Simulation summary

hybrid DFT (HSE06) run on trigonal K1 Rb1 Se1 Te1 in P3m1 finished: calculated direct gap Eg,dir = 1.910 eV
evGW0@r²SCAN run on tetragonal As1 Bi2 K4 P1 Sr4 in I4mm finished: calculated direct gap Eg,dir = 1.720 eV
hybrid DFT (HSE06) run on rhombohedral Ga3 In1 O8 Zn2 in R-3m finished: calculated direct gap Eg,dir = 3.852 eV
hybrid DFT (HSE06) run on monoclinic Co3 Cs2 K1 Se6 in C2/m, -2.4% biaxial strain in the (100) plane finished: calculated direct gap Eg,dir = 1.692 eV, energy relative to the unstrained structure = 8.467 meV per atom, average in-plane stress (tensile positive) = -2.550 GPa
DFT-PBEsol run on orthorhombic Cd1 Hg1 Se4 Zn2 in Amm2 finished: calculated direct gap Eg,dir = 0.228 eV
DFT (r2SCAN) run on monoclinic Ag2 Cu1 F6 Ga1 in C2/m finished: calculated direct gap Eg,dir = 1.640 eV
PBE0 run on rhombohedral Co1 H6 La1 in R-3m, -1.5% biaxial strain in the (0001) plane, other dimensions held finished: calculated direct gap Eg,dir = 4.092 eV
hybrid DFT (HSE06) run on orthorhombic Ba1 I1 S1 in Immm finished: calculated direct gap Eg,dir = 3.352 eV
DFT (r2SCAN) run on trigonal As2 Ba2 Sr1 in P-3m1, -0.75% biaxial strain in the (0001) plane finished: calculated direct gap Eg,dir = 1.030 eV
evGW0@r²SCAN run on monoclinic Mg1 S2 Te2 Zn3 in C2, -0.8% uniaxial strain along [100] finished: calculated direct gap Eg,dir = 3.059 eV
SOGGA run on KScS2 in R-3m finished: calculated direct gap Eg,dir = 2.433 eV
B1WC run on cubic Ag1 F6 In1 Rb2 in Fm-3m finished: calculated direct gap Eg,dir = 3.347 eV
hybrid DFT (HSE06) run on orthorhombic Li1 N1 O1 Zr1 in Pmmn finished: calculated direct gap Eg,dir = 2.935 eV
hybrid DFT (HSE06) run on tetragonal Ag1 Bi1 O1 Te1 in P4/nmm, +1.5% shear strain between [001] and [110] finished: calculated direct gap Eg,dir = 0.967 eV, energy relative to the unstrained structure = 0.283 meV per atom, τ_shear = 0.328 GPa
M05 run on rhombohedral Al1 Cd1 P1 Se1 in R3m finished: calculated direct gap Eg,dir = 3.334 eV
hybrid DFT (HSE06) run on hexagonal Ag1 Cu1 Rb2 Te2 in P-6m2, on the lattice of K2AgCuTe2 finished: calculated direct gap Eg,dir = 1.521 eV
HSE12s run on rhombohedral Li1 Na1 P1 Rb1 in R3m finished: calculated direct gap Eg,dir = 0.619 eV
DD-r²SCANH run on rhombohedral Bi1 Cl6 In1 K2 in R3, +3.38% shear strain between [11-20] and [0001] finished: calculated direct gap Eg,dir = 4.141 eV
hybrid DFT (HSE06) run on rhombohedral Ge1 S4 Sb2 in R-3m, -3% biaxial strain in the (0001) plane finished: calculated direct gap Eg,dir = 0.755 eV
DFT-PBEsol run on rhombohedral GeC (germanium carbide) in R-3m, -1.5% biaxial strain in the (0001) plane, other dimensions held finished: calculated direct gap Eg,dir = 2.026 eV
r²SCAN0 run on CdBe2S2Se in Imm2 finished: calculated direct gap Eg,dir = 3.595 eV
DSH run on MgCdZn2S4 in R3m finished: calculated direct gap Eg,dir = 3.607 eV
MN15-L run on Ge5SiN8 in F-43m finished: calculated direct gap Eg,dir = 2.723 eV
DSH run on trigonal Ba2 Br1 Cl1 H2 O2 in P3m1, on the lattice of Sr2H2O2ClBr finished: calculated direct gap Eg,dir = 8.001 eV